crystal  space group  case  theory  remark  result
ordered PtGe₀.₂₅Si₀.₇₅  No. 6  Hᵢ⁰ center, 32-atom supercell  r²SCAN  -  DOS within ~0.4 eV of EF 0.247 states/eV per atom
(112̄0)-oriented AlBN₂ surface  No. 156  film 5.7 angstroms in thickness  HSE  -  E_vac − E_CBM 2.36 eV
(010)-oriented MnP-type PdGe surface  -  film 7.1 angstroms in thickness  GGA-PBEsol  -  average nearest-neighbor distance 2.455 Å; slab thickness between the outermost nuclei 5.257 Å; minimum interatomic distance 2.433 Å
(101̄0)-oriented AgCl surface  No. 186  film 10.9 angstroms in thickness  GGA-PBE  doubtful: it includes the strain energy of another functional's geometry  surface energy per unit area 0.06 J m-2
(010)-oriented In₂AlP₃ surface  No. 44  film 12.2 angstroms in thickness  GGA-PBEsol  -  calculated electronic band gap 1.21 eV
InScO₃  No. 161  -  MACE-MPA-0 (machine-learned potential)  -  atomic volume 12.6 Å³/atom
MnFe₂Co₂  No. 12  -  MEAM (force field)  doubtful: it relaxed to a cell whose proportions differ from the given one's by over 8%  G_Hill 49.20 GPa; polycrystalline Young's modulus (Hill) 135.9 GPa; isotropic Poisson ratio (VRH) 0.381; longitudinal acoustic velocity (polycrystalline average) 5.585 km s⁻¹; transverse acoustic velocity vT in polycrystalline form 2.450 km s⁻¹; Debye temperature (elastic) 364.6 K
(110)-oriented L10 CoPt surface  -  film 11.3 angstroms in thickness  GGA-PBEsol  doubtful  degree of spin polarisation around EF -72.67 %